Calculated properties

| compound | symmetry | case | functional | remark | result | measured |
|---|---|---|---|---|---|---|
| Zn2CdO3 | No. 157 | - | CAM-B3LYP | - | computed bandgap 4.78 eV | - |
| Nb3WC3 | No. 160 | - | DFT (PBEsol) | - | bulk resistivity at room temperature 35.5 μΩ·cm | - |
| AlGaNP | No. 156 | ε_[11-20] = -0.75%, uniaxial | r2SCAN meta-GGA | - | volume 15.1 Å3/atom | - |
| SnRbP | No. 160 | - | r2SCAN+D3(BJ) | doubtful: it includes the strain energy of another functional's geometry | formation energy per atom -0.45 eV per atom | - |
| CdAgLaP2 | No. 156 | - | DFT (PBEsol) | without LO-TO splitting | highest-frequency Γ mode without LO–TO splitting 282 cm^-1 | - |
| PbCs2I2At2 | No. 139 | under an applied pressure of 1.5 GPa | AK13 | - | average high-frequency dielectric constant 3.918; direction-averaged n(0) 1.979 | - |
| Al2Ni | No. 225 | - | MS1 | - | volume 14.9 Å3/atom | - |
| AlCoCaSr | No. 8 | - | PBEsol+DMFT | - | maximum PM-phase persistent d-shell moment 0.185 Bohr magnetons; maximum instantaneous local moment of a d shell 1.333 Bohr magnetons; mass enhancement factor 1.210 | - |
| PbCs2F6 | No. 164 | under an applied pressure of 4.5 GPa | r2SCAN+rVV10 | - | volume 17.1 Å3/atom | - |
| ordered Sr0.25Ca0.75AuP | No. 12 | - | r2SCAN meta-GGA | - | volume 21.4 Å3/atom | - |
| SnHgK2Se4 | No. 121 | - | r2SCAN meta-GGA | - | softest optical mode frequency at q = 0 (negative if unstable) 35.97 cm^-1 | - |
| Bi4O4TeSe | No. 65 | - | DFT-LDA | - | volume 18.5 Å3/atom | - |
| ZrPd2O6 | P-31m | +1% uniaxial strain along [1-100], other dimensions held | r2SCAN meta-GGA | - | static dielectric constant 23.9 | - |
| Sr2SiO4 | I4/mmm | - | WC | - | formation energy per atom -2.91 eV per atom | Sr2SiO4 (phase not stated): formation enthalpy -2304.5 kJ/mol (298 K) |
| Fr2PI5 | No. 107 | - | r2SCAN+D3(BJ)-ATM | - | CBM effective mass 0.58 m_e | - |
| Sn3H12GaN | No. 160 | - | r2SCAN+D3(BJ) | - | formation energy per atom 0.22 eV per atom | - |